Calculated properties

| compound | space group | system | observed | functional | remark | result |
|---|---|---|---|---|---|---|
| hexagonal Co(01-16) surface | P63/mmc, no. 194 | miscut from (0001), without reconstruction | Co (Fm-3m): mean surface energy 1.95 J/m² (solid-vapour, near melting point) | LDA on rescaled PBEsol geometries | not checked against measurements | surface energy 3.1 J/m2 |
| a-Al2O3 slab with 7.2 surface OH per nm² | - | full inhibitor layer of octylphosphonic acid (bound by OctPO3H2 → OctPO3H2*), surface cell area 1.11 nm², 4.5 molecules nm⁻² | - | ωB97M-V//r2SCAN+rVV10 | r2SCAN+rVV10 missed its lab check on layers' densities and losses; one patch of a glass that a learned potential made; some protons have moved; the slab has a lower form | mean reaction energy per molecule -2.35 eV; reaction energy of putting back the most weakly held molecule -2.16 eV |
| parallel bilayer of BN in Ab Ab stacking | - | -1% equibiaxial strain, bottom-up stacking notation, uppercase anions | - | DFT (LDA) | not checked against measurements | energy relative to Ab Bc stacking 25.40 meV per unit cell; interlayer spacing between the facing atomic planes 3.569 Å |
| gaseous Rh(NH2)⁺ | - | quartet, cation of: amidorhodium | - | r2SCAN-D4//ωB97X-D3(BJ) | the doublet is spin-contaminated, so the true gap may differ much | electronic energy of the doublet relative to the quartet 0.27 eV |